Simulation summary

When Zr diffusion along the coincidence interface of Ir(111) with Ti-terminated TiN(111) (matched at 16:13 surface cells, rotated by 13.9°, TiN strained by 0.8% and 0.8%) is calculated with DFT (r2SCAN) (remark: this method missed its lab check; an idealized interface; metastable, as the host can rebuild around the defect), the relative energy of the substitutional Zr–vacancy pair on Ir sites, referenced to the most stable Zr state there is 0.87 eV.

We ran DFT (r2SCAN) on an O atom (bonded to 4 In; 2.62 Å from the defect) at an O vacancy (charge +2; the missing O was bonded to 4 In; nearest metals In at 2.5 Å, In at 2.5 Å, In at 2.5 Å, In at 2.7 Å and In at 3.5 Å) in amorphous form of In2O3 (remark: such values missed their lab check; a learned potential made the glass; the sign means little, as η is near 1) and found that its ¹⁷O quadrupole coupling constant (C_Q) is -1.47 MHz and its electric field gradient asymmetry parameter is 0.94.

When the V_O-N_O associate in monoclinic gallium oxide (3-fold Ga-coordinated O site (mean distance 1.91 Å) and 4-fold Ga-coordinated O site (mean distance 2.01 Å), total magnetic moment 0 μB for q = +1 and 1 μB for q = 0, metastable configuration for q = +1) is calculated with DD-r2SCAN (remark: one charge is never the lowest (negative U); one vibration describes it poorly; the host also self-traps holes; such barriers missed their lab check, and real ones can be far lower), the classical barrier for hole capture at charge state 0 (configuration-coordinate diagram) is 1.55 eV.

We ran rev-vdW-DF2 on the band of the antisymmetric Hf-N stretch of N bonded to two C and Hf (mixed with the rock of CH3 bonded to N; symmetric N-C stretch of CH3 bonded to N; one mode per cell) at the reacting site after the step La-O-H* + Hf(NMe2)4 → La-O-Hf(NMe2)3* + HNMe2 (earlier: LaCp3 binds at O-H and loses Cp as CpH, then H2O replaces the grafted group's Cp with OH, releasing CpH (twice)) on α-cristobalite SiO2(101) with 4.9 single silanols per nm² (1.6 nm² cell) (remark: not checked against measurements; other bonds also changed, which the equation doesn't show; the product may have lower forms) and found that its surface-normal component of the infrared intensity per cell is 0.0 km/mol.

We ran DFT (r2SCAN) on the Sc_Ga-F_N associate in gallium nitride (N↑ − N↓ equivalent to 0 μB at q = +2 and 1 μB at q = +1) (remark: one charge is never the lowest (negative U); one vibration describes it poorly; such values missed their lab check) and found that its Huang–Rhys S of the final charge state +2 after a vertical transition at the geometry of charge state +1 is 46, its effective phonon frequency ħΩ for charge state +2 in the +2/+1 configuration coordinate diagram is 29 meV, its effective phonon frequency ħΩ for charge state +1 in the +2/+1 configuration coordinate diagram is 29 meV and its spectral width of the emission at T = 0 K (h⁺ capture, initial q = +1) is 0.47 eV.

When cleavage on the (101) plane of SnO2 (space group P42/mnm) (rutile-type structure, cut between atomic planes 1.03 Å apart, with O outermost on both sides) is calculated with DFT (r2SCAN) (remark: on a k-mesh that may miss the band edges), the theoretical band-gap energy at an unrelaxed cleavage opening of 1.4 Å is 0.55 eV, the theoretical band-gap energy at an unrelaxed cleavage opening of 1.9 Å is 0.49 eV, the theoretical band-gap energy at an unrelaxed cleavage opening of 2.6 Å is 0.52 eV and the theoretical band-gap energy at an unrelaxed cleavage opening of 3.6 Å is 0.58 eV.

We ran hybrid DFT (HSE06) on F on O's site next to Ta on Hf's site in HfZrO4 (space group Pc) (an ordered alloy, in its lowest form at each charge) (remark: not checked against measurements) and found that its ΔE_f (q = -2, E_F = E_VBM) at a hydrostatic volume change ΔV/V_0 = -1.5% is 72 meV, its ΔE_f (q = -2, E_F = E_VBM) at a hydrostatic volume change ΔV/V_0 = +1.5% is -64 meV, its formation energy at -2% (001) biaxial strain relative to the unstrained crystal, charge state -2, Fermi level at the valence band maximum is -72 meV, its formation energy at +2% (001) biaxial strain relative to the unstrained crystal, charge state -2, Fermi level at the valence band maximum is 2 meV, its formation energy relative to the unstrained crystal at -1% strain under [100] uniaxial stress, charge -2, Fermi energy at the valence band edge is -79 meV and its formation energy relative to the unstrained crystal at +1% strain under [100] uniaxial stress, charge -2, Fermi energy at the valence band edge is 63 meV.

When the reaction 1/2 N2(g) → N(surface) on initially bare Mo(211), after adsorbing 6.2 N per nm² (0.97 nm² cell) is calculated with RPBE//r2SCAN+rVV10 (remark: r2SCAN+rVV10 missed its lab check; r2SCAN+rVV10's magnetism here may be an artefact), the mean reaction energy between zero coverage and this coverage is -1.13 eV and the coverage-averaged reaction energy, 4.1 nm⁻² → this coverage is -1.03 eV.

We ran LAK on r2SCAN geometries on an O atom (bonded to 3 In and 1 Ga; 3.28 Å from the defect) at an O vacancy (charge +2; the missing O was bonded to 3 In and 1 Ga; nearest metals In at 2.4 Å, In at 2.4 Å, Ga at 2.5 Å, In at 2.6 Å and Ga at 3.1 Å) in amorphous In-Ga-O with In:Ga = 1:1 (remark: such values missed their lab check; a learned potential made the glass; includes a lasting rearrangement of the glass) and found that its ¹⁷O quadrupole coupling constant (C_Q) is -3.11 MHz.

We ran RPBE//rev-vdW-DF2 on the reaction AlH2(EtCp)* → AlH2* + (EtCp)* on Al-terminated Ni2Al3(10-11) (remark: the top lies below the separated reactants or products) and found that its E_TS − E(gas-phase reactant) is -0.93 eV.

We ran RPBE//rev-vdW-DF2 on the reaction Ir(MeCp)(chd)* → Ir(chd)* + (MeCp)* on Ir(211) precovered with 7.7 NH per nm² (1.82 nm² cell, chd: 1,3-cyclohexadiene) (remark: the barrier may be far too high, as the path may not begin at the reactant's lowest pose) and found that its E_TS − E(gas-phase reactant) is 2.49 eV.

When a Hf atom (bonded to 4 Cl, and to C of the surface) of intact adsorbed HfCl4 on bare diamond(100), with symmetric dimers (2×1) (coverage 0.99 per nm²) is calculated with r2SCAN ΔSCF on r2SCAN+rVV10 geometries (remark: not checked against measurements; a lower magnetic state wasn't used; less sure, as electrons probably drifted into a level that the hole pulls down; less sure for a transition metal in a compound), the E_B(Hf 4f7/2) − E_B(Hf 4f7/2 of Hf bonded to 4 Cl in gas-phase HfCl4) is -1.74 eV and the final-state relaxation contribution to the Hf 4f7/2 chemical shift from hafnium bonded to 4 chlorine atoms in the free HfCl4 molecule is -1.61 eV.

When an O atom (bonded to 2 In and 2 Zn; 3.44 Å from the defect) at an O vacancy (charge 0; the missing O was bonded to 2 In and 2 Zn; nearest metals In at 1.5 Å, Zn at 1.8 Å, Zn at 2.2 Å, Ga at 3.0 Å and In at 3.1 Å) in a-InGaZnO (In:Ga:Zn = 1:1:4) is calculated with LAK on r2SCAN geometries (remark: such values missed their lab check; a learned potential made the glass), the ¹⁷O quadrupole coupling constant (C_Q) is -3.97 MHz.

When copper diffusion via vacancies in zirconium disilicide (space group Cmcm, No. 63) (on Si's site, paired with a Si vacancy, axes c < a < b) is calculated with PBEsol on r2SCAN geometries (remark: the same calculation in r2SCAN missed its lab check), the Q at fixed vacancy concentration is 1.44 eV.

When the Ta_Zr-N_O associate in monoclinic zirconia (charge +1, spin 1/2, on the O site with 3 Zr at a mean 2.09 Å, about C1 symmetry, nucleus: O with 1 Ta at 1.93 Å and 2 Zr at 2.17 to 2.24 Å, 2.67 Å from the atom with the most spin) is calculated with DD-PBE0 on HSE06 geometries (remark: this charge is never the stable one), the ¹⁷O isotropic hyperfine coupling constant is -14.5 MHz, the electron–nuclear dipolar coupling constant T for ¹⁷O (A∥ = A_iso + 2T) is -10.1 MHz, the nuclear quadrupole coupling constant of ¹⁷O is -1.50 MHz and the integrated spin magnetization in the atom's Voronoi volume is 0.060 electrons.

We ran HSE06 on r2SCAN geometries on an O atom (bonded to 3 In and 1 Ga; to 3 In without the defect; 3.60 Å from the defect) at an O vacancy holding one H (charge -1; as H on metal; the missing O was bonded to 2 In and 1 Ga; nearest metals Ga at 1.6 Å, In at 1.9 Å, In at 2.4 Å, In at 3.1 Å and Ga at 3.1 Å) in amorphous In-Ga-O with In:Ga = 2:1 (remark: such values missed their lab check; a learned potential made the glass; metals trap two of the electrons, and in HSE06 such forms are almost never as stable as charge +1) and found that its ¹⁷O quadrupole coupling constant (C_Q) is 2.50 MHz.